DFT results

r²SCAN+rVV10 run on BaGaSiH (space group P3m1) finished: density = 4.79 g/cm³, energy above competing phases = -16 meV/atom, cohesive energy = 3.65 eV/atom
r²SCAN run on Li5Nb5W3O24 (space group R3, no. 146) finished: density = 5.66 g/cm³, energy above competing phases = 11 meV/atom, cohesive energy = 6.21 eV/atom
r²SCAN run on Li4PtH6 (space group C2/m, no. 12) finished: density = 3.67 g/cm³, energy above competing phases = 63 meV/atom, cohesive energy = 2.78 eV/atom
r²SCAN run on Li15SnSb2 (space group P-3m1) finished: density = 2.41 g/cm³, energy above competing phases = 19 meV/atom, cohesive energy = 2.19 eV/atom, states at Fermi level = 0.15 per eV per atom
r²SCAN run on RbTaO3 (space group R3m, no. 160) finished: density = 7.87 g/cm³, energy above competing phases = 21 meV/atom, cohesive energy = 6.28 eV/atom
r²SCAN run on HfNiSi3 (space group Cmmm, no. 65) finished: density = 7.27 g/cm³, cohesive energy = 5.54 eV/atom, states at Fermi level = 0.177 per eV per atom
r²SCAN+rVV10 run on CaRe2Si2 (space group I4/mmm, no. 139) finished: density = 9.09 g/cm³, cohesive energy = 5.89 eV/atom, states at Fermi level = 0.56 per eV per atom
vdW-DF-cx run on RhNbO4 (space group I-4m2, no. 119) finished: density = 5.81 g/cm³, states at Fermi level = 0.083 per eV per atom
r²SCAN run on HfOBr2 (space group Imm2, no. 44) finished: density = 5.72 g/cm³, cohesive energy = 5.23 eV/atom
r²SCAN run on Na4BaSbP (space group R3m, no. 160) finished: density = 3.18 g/cm³, energy above competing phases = 50 meV/atom, cohesive energy = 2.45 eV/atom
PBEsol run on ThRu2P2 (space group P-3m1, no. 164) finished: density = 9.34 g/cm³, states at Fermi level = 0.66 per eV per atom
r²SCAN+rVV10 run on Rb2Ge2Se5 (space group Cmcm, no. 63) finished: density = 3.81 g/cm³, energy above competing phases = 17 meV/atom, cohesive energy = 3.38 eV/atom; vs measured: Rb2Ge2Se5 (phase not stated): density 4.04 g/cm³ (calculated from X-ray cell)
r²SCAN run on Si2B3ON5 (space group Cm, no. 8), spin-paired calculation finished: density = 2.24 g/cm³, cohesive energy = 6.50 eV/atom
r²SCAN run on RbAgTa2O6 (space group R3m, no. 160) finished: density = 8.45 g/cm³, cohesive energy = 6.18 eV/atom
r²SCAN run on Li2Pt3Be (space group P-3m1, no. 164) finished: density = 12.68 g/cm³, energy above competing phases = 125 meV/atom, cohesive energy = 4.58 eV/atom, states at Fermi level = 0.36 per eV per atom
r²SCAN+rVV10 run on Y2SBr2 (space group R-3m, no. 166) finished: density = 4.72 g/cm³, energy above competing phases = -45 meV/atom, cohesive energy = 5.08 eV/atom, states at Fermi level = 0.31 per eV per atom
r²SCAN run on ScNi2Pd2H4 (space group C2/m) finished: density = 7.97 g/cm³, cohesive energy = 3.74 eV/atom, states at Fermi level = 0.16 per eV per atom
r²SCAN run on ThSiS (space group P4/nmm, no. 129) finished: density = 7.32 g/cm³, energy above competing phases = 11 meV/atom, cohesive energy = 6.01 eV/atom, states at Fermi level = 0.19 per eV per atom; vs measured: ThSiS (tetragonal, P4/nmm): density 7.37 g/cm³ (powder, experimental density)
r²SCAN run on TiTaC2 (space group R-3m) finished: density = 9.86 g/cm³, cohesive energy = 7.86 eV/atom, states at Fermi level = 0.283 per eV per atom
r²SCAN+rVV10 run on romarchite (SnO) finished: density = 6.52 g/cm³, energy above competing phases = 39 meV/atom, cohesive energy = 4.58 eV/atom, states at Fermi level = 0.02 per eV per atom; vs measured: density 6.446 g/cm³ (tetragonal, 273 K), cohesive energy 837.1 kJ/mol (standard enthalpy of atomisation at 298 K)
r²SCAN+rVV10 run on Ho2CdSb4 (space group P-4m2, no. 115) finished: density = 8.05 g/cm³, energy above competing phases = 61 meV/atom, states at Fermi level = 0.33 per eV per atom
r²SCAN+rVV10 run on OsOF4 (space group P212121) finished: density = 5.89 g/cm³, energy above competing phases = 58 meV/atom, cohesive energy = 4.22 eV/atom
r²SCAN run on LaBe2Si2 (space group I4/mmm) finished: density = 4.40 g/cm³, energy above competing phases = 77 meV/atom, cohesive energy = 4.54 eV/atom, states at Fermi level = 0.40 per eV per atom
r²SCAN run on RbZnP (space group P6_3/mmc, no. 194) finished: density = 3.85 g/cm³, energy above competing phases = -91 meV/atom, cohesive energy = 2.42 eV/atom